Calculated properties

With rVV10, we obtain for Al₂ClN (P3m1, No. 156) (at 2 GPa) a cell length a of 3.148 Å, a c lattice constant of 32.17 Å, a density of 2.489 g/cm³, an average nearest-neighbor distance ⟨d_NN⟩ of 2.172 Å, a minimum distance from Cl to its nearest neighbors of 2.515 Å and a longest Cl–X distance (X = first-shell neighbor) of 2.541 Å.